DFT results

Compound  System  Method  Remark  ¹⁷O QCC (C_Q) [MHz]  Electric-field-gradient (EFG) asymmetry η
amorphous InGaZnO4  O atom (bonded to 1 In, 1 Ga and 1 Zn; 3.63 Å from the defect) at interstitial H (charge +1; as a hydroxyl; nearest metals Ga at 2.4 Å, Zn at 2.6 Å, Ga at 2.6 Å, Ga at 3.1 Å and Zn at 3.1 Å)  r2SCAN meta-GGA  such values missed their lab check; a learned potential made the glass  4.85  0.68